Computed values

crystal & case & method & remark & result \\
\hline
hydroxylated α-cristobalite SiO$_{2}$(101) (single silanols, 4.9 OH/nm²) & reaction O-B(NMe2)2* + H2O → O-B(NMe2)(OH)* + HNMe2 (co-reactant's ligand exchange; following O-H* + B(NMe2)3 → O-B(NMe2)2* + HNMe2; the grafted B is bonded to one O of the surface), simulation cell of area 1.63 nm² & HSE06-D3(BJ)//r2SCAN+rVV10 & - & slab ε$_{LUMO}$ referenced to the vacuum level (after the step, any evolved gas removed) -0.93 eV \\
Si(100)-(2×1), with one H on each dimer atom & reaction Si-H* + WCl5 → Si-WCl4* + HCl (ligand exchange on a hydrogen-ended surface), 1.18 nm² cell & r2SCAN+rVV10 & its k-points omit Γ, so the gap may be too wide & slab ε$_{LUMO}$ referenced to the vacuum level (after the step, any evolved gas removed) -4.86 eV \\
H-terminated Ge(111) (one H per surface Ge atom) & etch step (*Ge)GeH(OH)2 + HCl(g) → *GeH + GeHCl(OH)2(g) (HCl breaking the last Ge-Ge back bond), in-plane cell area of 1.25 nm² & r2SCAN+rVV10 & its k-points omit Γ, so the gap may be too wide & position of the slab's lowest empty electronic level after the step and loss of any gaseous product (vacuum level set to zero) -3.20 eV \\